DFT results

formula; symmetry; system; theory; remark; result
wurtzite gallium(III) nitride; -; boron interstitial (Bᵢ), direction-averaged, q = +1, n_def = 1e20 cm⁻³, carrier-phonon scattering not included; r2SCAN + T-matrix and Boltzmann transport; "this method missed its lab check on dopants that give free carriers; the defect's scattering is probably a little low"; "lattice thermal conductivity at 300 K (free paths limited by boundaries to 20 nm) 16.0 W/(m K); lattice thermal conductivity at 300 K (free paths limited by boundaries to 100 nm) 34.9 W/(m K); lattice thermal conductivity at 300 K (free paths limited by boundaries to 1000 nm) 67.6 W/(m K)"
zinc-blende GeSi; -; platinum interstitial (Ptᵢ), ordered model, charge q = 0, n_def = 1×10²⁰ cm⁻³; r2SCAN + T-matrix and Boltzmann transport; "this method missed its lab check; may not be converged in the phonon mesh; the real, disordered material conducts heat much less well; rough, as an atom is too loosely held to be harmonic"; "lattice thermal conductivity at 300 K (free paths limited by boundaries to 20 nm) 6.79 W/(m K); lattice thermal conductivity at 300 K (free paths limited by boundaries to 100 nm) 11.9 W/(m K); lattice thermal conductivity at 300 K (free paths limited by boundaries to 1000 nm) 17.0 W/(m K)"
3C-silicon carbide; F4̄3m, No. 216; substitutional lithium impurity at the carbon site (Li_{C}), +1 charge state with 2 unpaired spins, lithium displaced to an interstitial-like position next to its vacated site, excluding scattering by free carriers; r2SCAN + T-matrix and Boltzmann transport; "this method missed its lab check on dopants that give free carriers; the defect's scattering is probably a little low; leaves out scattering by the defect's spin or reorientation; may not be converged in the phonon mesh; rough, as it's largely extrapolated to long waves; rough, as a distortion around the defect is nearly unstable"; lattice thermal conductivity at 300 K (1e21 defects/cm³) 25.5 W/(m K)
indium gallium zinc oxide (ZnInGaO₄); R3m, No. 160; substitutional vanadium impurity at the indium site, ordered model, q = +1, 1 unpaired electron(s), no phonon–free-carrier scattering, 1×10²⁰ cm⁻³ defects, direction-averaged; PBEsol (partly with r2SCAN force constants) + T-matrix and Boltzmann transport; "the same calculation in r2SCAN missed its lab check on dopants that give free carriers; the defect's scattering is probably a little low; leaves out scattering by the defect's spin or reorientation; the change in the bonds probably reaches beyond the atoms calculated; the real, disordered material conducts heat much less well; sensitive to a small gap between the defect's levels"; "lattice thermal conductivity at 300 K (free paths limited by boundaries to 20 nm) 4.82 W/(m K); lattice thermal conductivity at 300 K (free paths limited by boundaries to 100 nm) 8.06 W/(m K); lattice thermal conductivity at 300 K (free paths limited by boundaries to 1000 nm) 13.2 W/(m K)"
bixbyite indium sesquioxide; Ia3̄, No. 206; substitutional cadmium impurity at the indium site (Cd_{In}), In(C2) site, q = -1, without phonon-carrier scattering; HSE06 (partly with r2SCAN force constants) + T-matrix and Boltzmann transport; "the same calculation in r2SCAN missed its lab check on dopants that give free carriers; the defect's scattering is probably a little low"; "lattice thermal conductivity at 300 K (1e17 defects/cm³) 12.8 W/(m K); lattice thermal conductivity at 300 K (1e18 defects/cm³) 12.8 W/(m K); lattice thermal conductivity at 300 K (1e19 defects/cm³) 12.7 W/(m K); lattice thermal conductivity at 300 K (1e20 defects/cm³) 12.3 W/(m K); lattice thermal conductivity at 300 K (1e21 defects/cm³) 10.2 W/(m K)"
α-aluminium oxide; R3̄c, No. 167; substitutional platinum impurity at the aluminum site (Pt_{Al}), q = -3, Pt relaxed off-site, no electron–phonon scattering, defect density 1e20 cm⁻³; PBEsol (partly with r2SCAN force constants) + T-matrix and Boltzmann transport; "the same calculation in r2SCAN missed its lab check on dopants that give free carriers; the defect's scattering is probably a little low; may not be converged in the phonon mesh"; "lattice thermal conductivity at 300 K (perpendicular to c) 18.4 W/(m K); lattice thermal conductivity at 300 K (along c) 19.0 W/(m K)"
monoclinic gallia; -; substitutional tungsten impurity at the gallium site (W_{Ga}), octahedral Ga site, charge state +2, 1 unpaired electron, no phonon–free-carrier scattering, 1×10²⁰ cm⁻³, direction-averaged; PBEsol (partly with r2SCAN force constants) + T-matrix and Boltzmann transport; "the same calculation in r2SCAN missed its lab check on dopants that give free carriers; the defect's scattering is probably a little low; leaves out scattering by the defect's spin or reorientation"; "lattice thermal conductivity at 300 K (free paths limited by boundaries to 20 nm) 4.92 W/(m K); lattice thermal conductivity at 300 K (free paths limited by boundaries to 100 nm) 7.41 W/(m K); lattice thermal conductivity at 300 K (free paths limited by boundaries to 1000 nm) 10.8 W/(m K)"
wurtzite AlN; P63mc; Cr on Al's site, neutral, 3 unpaired electrons, 1e20 defects/cm³, averaged over directions; PBEsol (partly with r2SCAN force constants) + T-matrix and Boltzmann transport; "the same calculation in r2SCAN missed its lab check; leaves out scattering by the defect's spin or reorientation; from a small supercell, whose images affect the defect strongly; the force constants are rough; sensitive to a small gap between the defect's levels"; "lattice thermal conductivity at 300 K (free paths limited by boundaries to 20 nm) 28.2 W/(m K); lattice thermal conductivity at 300 K (free paths limited by boundaries to 100 nm) 56.3 W/(m K); lattice thermal conductivity at 300 K (free paths limited by boundaries to 1000 nm) 84.0 W/(m K)"